Calculated properties

With r²SCAN, we obtain for WCuSi (Ibam) a volume of 13.3 Å³/atom.
With r²SCAN, we obtain for LaCu3O6 (C2/c) a volume of 12.3 Å³/atom.
Calculations on Ti2SiN4 (Imma) with r²SCAN yield a volume of 10.0 Å³/atom.
With HSE, we obtain for chalcopyrite LiInSe2 (I-42d) a volume of 26.3 Å³/atom.
Calculations on CaMgTe2 (R-3m) with r²SCAN yield a volume of 29.3 Å³/atom.
With r²SCAN+rVV10, we obtain for YbYI5 (R3m) a volume of 42.3 Å³/atom.
With r²SCAN, we obtain for Hf2Te5 (P-3m1) a volume of 33.1 Å³/atom.
Calculations on CrTa18Nb4VS16 (Pm) with r²SCAN+rVV10 yield a volume of 17.9 Å³/atom.
Calculations on BiRuTaO7 (P1) (NSP calculation) with r²SCAN+rVV10 yield a volume of 12.4 Å³/atom.
Calculations on Ti2TaC3 (Pnma) with r²SCAN yield a volume of 10.5 Å³/atom.
With r²SCAN, we obtain for YNbF6 (P21/m) a volume of 14.8 Å³/atom.
Calculations on Ca2TeBr2 (P-3m1) with r²SCAN+rVV10 yield a volume of 32.2 Å³/atom.